Computed values

[r²SCAN+rVV10] amorphous SiO2 surface model (OH coverage = 4.1 nm⁻²), band of the O-H stretch of hydrogen-bonded OH bonded to Si (one mode per cell) at the reacting site before the step O-H* + (O)2HfCl2* → (O)3HfCl* + HCl (earlier: HfCl4 binds at O-H and loses Cl as HCl, then the grafted group loses Cl as HCl to another O-H), 1.5 nm² per periodic cell (remark: one small patch, and a learned potential made the glass): average length of the stretching bonds = 0.969 angstrom, axial component of the bond's Cartesian interatomic force constant = 44.7 eV/Å², H-bond length d(H···Cl) = 2.13 angstrom
[r²SCAN+rVV10] Si(100)-(2×1), with one OH and one H on each dimer, and every OH on the same side of the row, band of the O-H stretch of OH bonded to Si (2 modes per cell) at the reacting site before the step O-H* + MoO2Cl2 → O-MoO2Cl* + HCl, 1.2 nm² cell: average length of the stretching bonds = 0.963 angstrom, axial component of the bond's Cartesian interatomic force constant = 49.2 eV/Å²